Computed values

1. CdCoC₂O₆ in R3̄: r2SCAN a-axis lattice constant 4.796 Å, lattice parameter c 15.55 Å